compound & symmetry & case & theory & remark & result \\
\hline
Cu$_{2}$SnTe$_{3}$ & No. 44 & +0.5% equibiaxial strain in (010) & DFT-PBEsol & - & volume 28.1 Å^3/atom \\
KCd$_{2}$Zn$_{2}$As$_{3}$ & No. 166 & - & DFT-PBEsol & - & formation energy from the elements -0.22 eV/atom \\
ordered SnSe$_{0.75}$Te$_{0.25}$ & - & nanosheet, strained +1.5% along both in-plane axes & DFT-r2SCAN & - & harmonic mean of the directional hole effective masses 0.281 m0; strain-induced change in total energy 2.868 meV/atom; average in-plane stress (tensile positive) 0.617 N/m \\
UMo6S8 & R-3 & +3% biaxial strain in the (10-10) plane, other dimensions held & DFT-PBEsol & - & ⟨d$_{NN}$⟩ 2.446 Å; minimum first-shell distance around U 2.846 Å; longest U–X distance (X = first-shell neighbor) 2.991 Å \\
PdCrS4 & P2/m & - & r2SCAN+rVV10 & - & volume 17.4 Å^3/atom \\
Fe$_{7}$Ni & No. 139 & - & DFT-HSE06 & doubtful: it includes the strain energy of another functional's geometry & formation energy from the elements -0.02 eV/atom \\
Hf$_{3}$Se$_{4}$Te$_{2}$ & No. 12 & - & HSE06+D3(BJ) & - & calculated E$_{gap}$ 0.46 eV \\
RuNiCu5Al & Pmm2 & - & SG4 & - & average DOS within approximately ±0.2 eV of the Fermi level 0.765 states/eV per atom \\
Fe5Co2Ni & Cmm2 & - & EAM (force field) & - & arithmetic mean of the Voigt and Reuss shear moduli 60.20 GPa; isotropic Young's modulus in the Voigt–Reuss–Hill (VRH) scheme 161.5 GPa; ν (Hill average) 0.341; polycrystalline longitudinal sound velocity 5.513 km s⁻¹; transverse elastic wave velocity in the polycrystal 2.706 km s⁻¹; Debye temperature Θ$_{D}$ from the average sound velocity 400.8 K \\
PdAu$_{3}$Sn$_{6}$ & No. 156 & -2.4% equibiaxial strain in (0001) & DFT-PBEsol & - & volume 22.6 Å^3/atom \\
ordered In$_{0.8}$Ga$_{0.2}$Sb$_{0.4}$As$_{0.6}$ & No. 8 & - & GAM & - & volume 32.5 Å^3/atom \\
ordered LiSn$_{0.5}$Ge$_{0.5}$Te$_{2}$ & No. 8 & - & SCAN+rVV10 & doubtful: it includes the strain energy of another functional's geometry & formation energy from the elements -0.45 eV/atom \\